Simulation summary

At the LDA level, orthorhombic Ru5Si3 (space group Pbam) (-2.4% uniaxial strain along [001]) shows a DOS within ~0.4 eV of EF of 0.707 states/eV per atom, a strain energy of 7.774 meV per atom and a σ_uniaxial (tensile > 0) of -8.054 GPa. At the PBEsol level, monoclinic NbO8TiV2 (space group Pm) (+2% biaxial strain in the (010) plane, other dimensions held) shows a DOS within ~0.4 eV of EF of 0.379 states/eV per atom, a spin polarization near the Fermi level of 82.11 %, a largest single-site spin moment (m_max) of 1.329 μB, a strain energy of 10.32 meV per atom and an average in-plane normal stress (+ tensile, − compressive) of 5.107 GPa. At the vdW-DF-cx level, tetragonal Al4RhRu3 (space group P4/mmm) (P4/mmm order with 50% unlike pairs) (remark: doubtful) shows a DOS within ~0.4 eV of EF of 0.588 states/eV per atom. At the PBEsol level, orthorhombic TeZn (space group Cmcm) shows a DOS within ~0.4 eV of EF of 0.289 states/eV per atom.